According to LAK on r2SCAN geometries, an In atom (bonded to 6 O at 2.11 to 2.56 Å) in In2O3 in the amorphous phase (no defects, quench #1) (remark: such values missed their lab check, which had only other elements; a learned potential made the glass) has a ¹¹⁵In NQCC (C_Q) of -210 MHz.
At the HSE06 on r2SCAN geometries level, an In atom (bonded to 5 O; 3.66 Å from the defect) at an O vacancy (charge 0; the missing O was bonded to 3 In and 1 Ga; nearest metals In at 1.5 Å, In at 2.1 Å, In at 2.4 Å, Ga at 2.8 Å and In at 3.7 Å) in amorphous InGaZnO4 generated with a cooling rate of 270 K/ps (remark: such values missed their lab check, which had only other elements; a learned potential made the glass) shows a ¹¹⁵In NQCC (C_Q) of 188 MHz.
According to LAK on r2SCAN geometries, an In atom (with a share of the trapped electrons; neighbours O at 2.11, 2.15, 2.42 and 2.63 Å; nearest metal Zn at 2.56 Å; 1.63 Å from the defect) at an O vacancy (charge 0; the missing O was bonded to 1 In and 3 Zn; nearest metals In at 1.6 Å, Zn at 1.8 Å, Zn at 2.3 Å, Zn at 2.4 Å and Ga at 3.6 Å) in amorphous InGaZnO_x (In/Ga/Zn molar ratio 1/1/2) (remark: such values missed their lab check, which had only other elements; a learned potential made the glass; the sign means little, as η is near 1) has a ¹¹⁵In NQCC (C_Q) of 347 MHz and a quadrupolar asymmetry of 0.96.
At the HSE06 on r2SCAN geometries level, an In atom (bonded to 4 O; to 5 O without the defect; 2.58 Å from the defect) at an O vacancy holding one H (charge +1; as H on metal; the missing O was bonded to 3 In and 1 Ga; nearest metals Ga at 1.7 Å, In at 2.3 Å, In at 2.6 Å, In at 2.7 Å and In at 3.3 Å) in amorphous InGaZnO_x (In/Ga/Zn molar ratio 3/1/1) (remark: such values missed their lab check, which had only other elements; a learned potential made the glass) shows a ¹¹⁵In NQCC (C_Q) of 267 MHz.
According to DFT (r2SCAN), an In atom (bonded to 5 O; 2.46 Å from the defect) at interstitial H (charge -1; as H on metal; nearest metals In at 1.8 Å, In at 2.2 Å, Zn at 2.4 Å, In at 2.5 Å and In at 3.1 Å) in amorphous InGaZnO_x (In/Ga/Zn molar ratio 4/2/3) (remark: such values missed their lab check, which had only other elements; a learned potential made the glass; usually not the lowest form at this charge) has a ¹¹⁵In NQCC (C_Q) of 251 MHz and a quadrupolar asymmetry of 0.51.
According to HSE06 on r2SCAN geometries, an In atom (bonded to 5 O; 3.34 Å from the defect) at an O vacancy (charge +2; the missing O was bonded to 1 In and 2 Ga; nearest metals In at 2.2 Å, Ga at 2.7 Å, Ga at 2.8 Å, In at 3.3 Å and Ga at 3.5 Å) in amorphous In-Ga-Zn oxide (In:Ga:Zn = 1:4:1) (remark: such values missed their lab check, which had only other elements; a learned potential made the glass) has a ¹¹⁵In NQCC (C_Q) of -204 MHz.
At the LAK on r2SCAN geometries level, an In atom (bonded to 6 O at 2.14 to 2.31 Å) in amorphous InGaZnO_x (In/Ga/Zn molar ratio 3/1/2) (no defects, quench #1) (remark: such values missed their lab check, which had only other elements; a learned potential made the glass) shows a ¹¹⁵In NQCC (C_Q) of 140 MHz.
At the LAK on r2SCAN geometries level, an In atom (with a share of the trapped electrons; neighbours O at 2.08, 2.12, 2.27 and 2.29 Å; nearest metal In at 3.04 Å; 1.71 Å from the defect) at an O vacancy (charge 0; the missing O was bonded to 3 In; nearest metals In at 1.7 Å, In at 2.0 Å, In at 2.1 Å, In at 3.7 Å and In at 3.7 Å) in amorphous indium gallium oxide with an atomic In:Ga ratio of 3:1 (remark: such values missed their lab check, which had only other elements; a learned potential made the glass; the structure isn't a minimum in HSE06; it may ionize in a larger cell) shows a ¹¹⁵In NQCC (C_Q) of 295 MHz and a quadrupolar asymmetry of 0.64.
According to HSE06 on r2SCAN geometries, an In atom (bonded to 5 O; to 4 O without the defect; 3.53 Å from the defect) at interstitial H (charge -1; as H on metal; nearest metals Ga at 1.5 Å, Ga at 2.6 Å, Ga at 2.9 Å, In at 2.9 Å and In at 3.3 Å) in amorphous In-Ga oxide (In:Ga = 2:1) (remark: such values missed their lab check, which had only other elements; a learned potential made the glass; usually not the lowest form at this charge; includes a lasting rearrangement of the glass) has a ¹¹⁵In NQCC (C_Q) of -286 MHz.
At the DFT (r2SCAN) level, an In atom (bonded to 5 O; 2.63 Å from the defect) at interstitial H (charge +1; as a hydroxyl; nearest metals In at 2.3 Å, Zn at 2.5 Å, In at 2.6 Å, In at 2.6 Å and In at 2.9 Å) in amorphous indium zinc oxide with an atomic In:Zn ratio of 1:1 (remark: such values missed their lab check, which had only other elements; a learned potential made the glass) shows a ¹¹⁵In NQCC (C_Q) of 255 MHz and a quadrupolar asymmetry of 0.87.
At the HSE06 on r2SCAN geometries level, an In atom (neighbours O at 2.05, 2.14, 2.17, 2.32, 2.42 and 2.42 Å; nearest metal Zn at 3.19 Å; 2.65 Å from the defect) at interstitial H (charge +1; as a hydroxyl; nearest metals In at 2.6 Å, In at 2.7 Å, In at 2.7 Å, Zn at 2.8 Å and Ga at 3.2 Å) in amorphous InGaZnO_x (In/Ga/Zn molar ratio 2/1/1) (remark: such values missed their lab check, which had only other elements; a learned potential made the glass) shows a ¹¹⁵In NQCC (C_Q) of -347 MHz and a quadrupolar asymmetry of 0.64.
According to HSE06 on r2SCAN geometries, an In atom (bonded to 5 O at 2.06 to 2.30 Å) in amorphous indium zinc oxide with an atomic In:Zn ratio of 2:1 (no defects, quench #1) (remark: such values missed their lab check, which had only other elements; a learned potential made the glass) has a ¹¹⁵In NQCC (C_Q) of 173 MHz.
At the HSE06 on r2SCAN geometries level, an In atom (bonded to 6 O; 3.50 Å from the defect) at interstitial H (charge -1; as a hydroxyl; nearest metals Zn at 2.3 Å, Zn at 2.6 Å, Zn at 2.6 Å, In at 2.7 Å and Ga at 3.0 Å) in amorphous InGaZnO_x (In/Ga/Zn molar ratio 5/1/3) (remark: such values missed their lab check, which had only other elements; a learned potential made the glass; it may ionize in a larger cell; metals trap two of the electrons, and in HSE06 such forms are almost never as stable as charge +1) shows a ¹¹⁵In NQCC (C_Q) of -149 MHz.
According to HSE06 on r2SCAN geometries, an In atom (bonded to 6 O; 2.66 Å from the defect) at interstitial H (charge +1; as a hydroxyl; nearest metals Zn at 2.2 Å, Zn at 2.5 Å, In at 2.6 Å, In at 2.7 Å and Ga at 2.9 Å) in amorphous InGaZnO_x (In/Ga/Zn molar ratio 5/1/6) (remark: such values missed their lab check, which had only other elements; a learned potential made the glass) has a ¹¹⁵In NQCC (C_Q) of 154 MHz.
At the HSE06 on r2SCAN geometries level, an In atom (bonded to 5 O at 2.10 to 2.31 Å) in amorphous InGaZnO_x (In/Ga/Zn molar ratio 1/1/4) (no defects, quench #3) (remark: such values missed their lab check, which had only other elements; a learned potential made the glass) shows a ¹¹⁵In NQCC (C_Q) of -130 MHz.
At the HSE06 on r2SCAN geometries level, an In atom (bonded to 6 O at 2.03 to 2.50 Å) in amorphous InGaZnO_x (In/Ga/Zn molar ratio 1/3/6) (no defects, quench #4) (remark: such values missed their lab check, which had only other elements; a learned potential made the glass) shows a ¹¹⁵In NQCC (C_Q) of -397 MHz.
At the DFT (r2SCAN) level, an In atom (bonded to 7 O; 3.31 Å from the defect) at interstitial H (charge -1; as H on metal; nearest metals Ga at 1.7 Å, In at 2.0 Å, Ga at 2.7 Å, In at 3.3 Å and In at 3.3 Å) in amorphous indium gallium oxide with an atomic In:Ga ratio of 1:1 (remark: such values missed their lab check, which had only other elements; a learned potential made the glass; usually not the lowest form at this charge) shows a ¹¹⁵In NQCC (C_Q) of -161 MHz and a quadrupolar asymmetry of 0.48.
According to DFT (r2SCAN), an In atom (bonded to 5 O; to 6 O without the defect; 2.28 Å from the defect) at an O vacancy (charge +2; the missing O was bonded to 3 In; nearest metals In at 2.3 Å, In at 2.3 Å, In at 2.5 Å, In at 3.1 Å and In at 3.2 Å) in amorphous InGaZnO_x (In/Ga/Zn molar ratio 10/1/1) (remark: such values missed their lab check, which had only other elements; a learned potential made the glass) has a ¹¹⁵In NQCC (C_Q) of 362 MHz and a quadrupolar asymmetry of 0.55.
At the DFT (r2SCAN) level, an In atom (bonded to 6 O; 2.64 Å from the defect) at interstitial H (charge +1; as a hydroxyl; nearest metals In at 2.3 Å, In at 2.6 Å, In at 2.7 Å, In at 2.7 Å and Ga at 3.0 Å) in amorphous In-Ga-Zn oxide (In:Ga:Zn = 2:2:1) (remark: such values missed their lab check, which had only other elements; a learned potential made the glass; includes a lasting rearrangement of the glass) shows a ¹¹⁵In NQCC (C_Q) of -163 MHz and a quadrupolar asymmetry of 0.86.
At the HSE06 on r2SCAN geometries level, an In atom (with a share of the trapped electrons; neighbours O at 2.16, 2.26, 2.28, 2.34 and 2.65 Å; nearest metal Ga at 2.59 Å; 4.85 Å from the defect) at interstitial H (charge -1; as a hydroxyl; nearest metals Zn at 2.3 Å, Ga at 2.5 Å, Ga at 2.5 Å, Zn at 2.6 Å and Zn at 2.8 Å) in amorphous In-Ga-Zn oxide (In:Ga:Zn = 2:1:2) (remark: such values missed their lab check, which had only other elements; a learned potential made the glass; metals trap two of the electrons, and in HSE06 such forms are almost never as stable as charge +1; the sign means little, as η is near 1) shows a ¹¹⁵In NQCC (C_Q) of 286 MHz and a quadrupolar asymmetry of 0.94.